## reaction (CH₃)₃CN* + O* → CH₃C(CH₂)(CH₃)N* + OH* on the W(110) surface
optB88-vdW//rev-vdW-DF2 results
remark: not checked against measurements
reaction energy relative to isolated adsorbed species, without coadsorbate interactions: 1.09 eV

## the reaction CHCCHCHCC* + O* → CCCHCHCC* + OH* on Mo(110)
rev-vdW-DF2 results
remark: not checked against measurements
reaction energy relative to isolated adsorbed species, without coadsorbate interactions: 1.17 eV

## otherwise H-covered Si(001)-2×1, reaction BH3(g) → BH2* + H* (dissociative adsorption) at the two atoms of one dimer (bare Si and bare Si), 2.36 nm² cell
HSE06-D3(BJ)//r2SCAN+rVV10 results
remark: not checked against measurements
product energy referenced to the separated reactants: -2.26 eV

## NO* dissociation to N* and O* on the Al-terminated Al₃Ti(110) surface
rev-vdW-DF2 results
remark: not checked against measurements
reaction energy relative to isolated adsorbed species, without coadsorbate interactions: -3.49 eV

## decomposition of surface-bound CH₃CCH to surface-bound CH₃CC and hydrogen adatom on Rh(111)
RPBE//rev-vdW-DF2 results
remark: not checked against measurements
reaction energy relative to isolated adsorbed species, without coadsorbate interactions: 0.37 eV

## the reaction Al(CH3CH(CH2)CH3)(Me-amd)* → Al(CH3CH(CH2)CH3)* + Me-amd* on Al/Co-terminated CoAl(110), Me-amd: N,N'-dimethylacetamidinate
RPBE//rev-vdW-DF2 results
remark: this method puts whole depositions too far uphill
reaction energy relative to isolated adsorbed species, without coadsorbate interactions: -0.19 eV

## otherwise H-terminated Ge(110), reaction SiH2CH3* → SiH* + CH4(g) (elimination from an adsorbed fragment; the group's CH3 leaves with one of its own H atoms) at two bonded surface atoms (Ge-SiH2CH3 and Ge-H), slab model with a 1.36 nm² lateral cell
ωB97M-V//r2SCAN+rVV10 results
remark: not checked against measurements
reaction energy including product desorption: 2.01 eV
ΔE_rxn (adsorbed products, before desorption): 1.85 eV
energy required to desorb the gaseous product: 0.16 eV

## amorphous Si3N4 with 4.3 NH2 and 4.3 NH per nm², reaction [C5H7O2]* + RuCpEt(CO)2 → [C5H7O2]Ru(C5H5)Et(CO)* + CO (RuCpEt(CO)2 = dicarbonyl(cyclopentadienyl)(ethyl)ruthenium) at a full inhibitor layer of acetylacetone (enol) (bound by Hacac + NH2* → C5H7O2* + NH3; 3.4 per nm²), less one molecule per cell,, 1.16 nm² cell
ωB97M-V//r2SCAN+rVV10 results
remark: not checked against measurements; its edge-sharing tetrahedra may be unusually reactive; one patch of a glass that a learned potential made; the slab has a lower form
reaction energy to the adsorbed products, relative to the separated reactants: 0.59 eV

## Si(001)-(2×1), bare except at the reaction site, reaction PH2* → PH* + H* (decomposition of an adsorbed fragment; the group's H moves to a surface Si atom that is two bonds from its site, and its P atom bonds to a surface Si atom that is two bonds from its site) at the two atoms of one dimer (Si-PH2 and Ge-H), slab model with a 2.36 nm² lateral cell
rev-vdW-DF2//r2SCAN+rVV10 results
remark: not checked against measurements; a bare dimer is flat rather than buckled in some state
energy of reaction: -0.04 eV
ΔE_r (product at best site found): -0.53 eV

## Al(N(CH₃)₂)F₂* decomposition to Al(N(CH₃)₂)F* + F* over the Al/Rh-terminated (110) surface of RhAl
optB88-vdW//rev-vdW-DF2 results
remark: this method puts whole depositions too far uphill
reaction energy relative to isolated adsorbed species, without coadsorbate interactions: 0.67 eV

## bare Ru(0001), reaction GeH4 → GeH3* + H* (dissociative adsorption), 1.01 nm² cell
r2SCAN+rVV10 results
remark: not checked against measurements; other bonds change too
product energy referenced to the separated reactants: -4.09 eV

## amorphous Al₂O₃ surface bearing 7.2 OH groups per nm², reaction O-H* + MoO2Cl2 → O-MoO2Cl* + HCl at a full inhibitor layer of CF3C2H4SH (bound by CF3C2H4SH + OH* → C3H4SF3* + H2O; 2.7 per nm²), less one molecule per cell,, 1.11 nm² of surface per supercell
HSE06-D3(BJ)//r2SCAN+rVV10 results
remark: not checked against measurements; one patch of a glass that a learned potential made; the slab has a lower form
reaction energy to the adsorbed products, relative to the separated reactants: -0.99 eV
reaction energy to the fully separated products, referenced to the separated reactants: -0.67 eV